Crystal & Symmetry & Case & Theory & Remark & Result \\
\hline
ruthenium & P6_3/mmc & (0001) cleavage with S replacing Ru atoms at the fracture plane, S areal density 3.95 nm⁻², i.e. 1 per 4 in-plane primitive cells, uncharged cell, interlayer spacing 2.13 Å at the cut & r2SCAN meta-GGA & this method missed its lab check & segregation energy per S atom from the bulk to the relaxed fracture surface (negative for an embrittler) -2.42 eV; relative change in relaxed cleavage energy compared with the pristine crystal -26.7 % \\
Si in place of Hf paired with a vacancy of O at the 180° domain wall on (010) in polar orthorhombic (Pca21) HfO2 & - & with the tetragonal pattern reversed and the polar layers in register, which is locally Pbca, charge 0, defect at (0, 0, 0) and (0.25, -0.25, 0.25) of the non-polar parent's cell, 3-fold O site, one defect per 53 Å² of wall, wall moving with oxygen crossing the cation plane & PBEsol on r²SCAN+rVV10 geometries & not checked against measurements & energy barrier for the domain wall to step through the defect in the easier direction 0.406 eV; activation energy of the single wall step that crosses the defect, taken in the harder direction 0.856 eV; overall energy barrier for the domain wall to pass the defect, easier direction 1.457 eV; highest overall energy barrier for domain-wall motion past the defect in the harder direction 1.531 eV; barrier to domain-wall motion in the defect-free reference, same wall area 0.806 eV \\